Ti2CuAl in Amm2, on the lattice of Sc2CuAl; HSE06; calculated band gap: 0.00 eV